Simulation summary

| formula | space group | case | method | surface energy [J/m^2] |
|---|---|---|---|---|
| HfTaSi (100) surface | #129 | 5.7 Å thick film | SCAN+rVV10 | 2.8 |